Calculations on the reaction CH2CHCCH* → CH2CHCC* + H* on Si-terminated PtSi(011) (axes b < a < c) with harmonic transition-state theory on RPBE//rev-vdW-DF2 (remark: the surface itself rearranges) yield a log10 kb (s⁻¹ per site, unit coverages) at 300 °C of 2.5. Calculations on splitting of chemisorbed C2H6 into adsorbed C2H5 and a hydrogen adatom on Si-terminated MoSi2(112) with the tetragonal structure with harmonic transition-state theory on RPBE//rev-vdW-DF2 yield a log10 kb (s⁻¹ per site, unit coverages) at 300 °C of -5.3 and a reactive sticking coefficient at 300 °C (log10) of -16.0. Calculations on the reaction CH4* → CH3* + H* on Al-terminated θ-CuAl2(001) precovered with 8.2 CH3 per nm² (1.46 nm² cell) with harmonic transition-state theory on r2SCAN+rVV10//rev-vdW-DF2 (remark: the same calculation in rev-vdW-DF2 missed its lab check on clean surfaces' barriers; the surface itself rearranges; the layer rearranges into a higher form than its reference, and a lower one may exist) yield a log10 kb (s⁻¹ per site, unit coverages) at 300 °C of 2.7. Calculations on the bond-breaking step MoO2I2* → MoO2I* + I* on carbon-precovered molybdenum (110), 8.9 C nm⁻² (1.12 nm² cell) with harmonic transition-state theory on RPBE//rev-vdW-DF2 (remark: the surface itself rearranges; the layer rearranges into a higher form than its reference, and a lower one may exist; the layer has a lower arrangement that the search missed; may include a further rebuilding of the surface; the products may have a lower form, or attract) yield a log10 kb (s⁻¹ per site, unit coverages) at 300 °C of 12.4. Calculations on the reaction Ti(N(CH3)2)CpN* + H* → TiCpN* + HN(CH3)2* on N/Ti-terminated TiN(100) with harmonic transition-state theory on RPBE//rev-vdW-DF2 (remark: the saddle is only one stage's, and another may be higher; a lower minimum than the products' lies just after the saddle; DFT didn't follow the whole path) yield a log10 kb (s⁻¹ per site, unit coverages) at 300 °C of 9.4. With harmonic transition-state theory on RPBE//rev-vdW-DF2, we obtain for AlH(CH3)2I* → AlH(CH3)I* + CH3* on Al-terminated Al3Ti(110) (remark: only an estimate, as no saddle converged) a log10 kb (s⁻¹ per site, unit coverages) at 300 °C of 7.8. With harmonic transition-state theory on RPBE//rev-vdW-DF2, we obtain for *IrCl3 + *B → *IrCl2 + *BCl on Ir(111) (remark: a bond is so stretched that an adsorbate may be little more than its pieces) a log10 kb (s⁻¹ per site, unit coverages) at 300 °C of -5.7. With harmonic transition-state theory on r2SCAN+rVV10//rev-vdW-DF2, we obtain for the surface reaction Ta(C2H5)Br4_ads + H_ads → TaBr4_ads + C2H6_ads on Al-terminated Al3Ta(110) (remark: the same calculation in rev-vdW-DF2 missed its lab check on barriers) a log10 kb (s⁻¹ per site, unit coverages) at 300 °C of -5.0.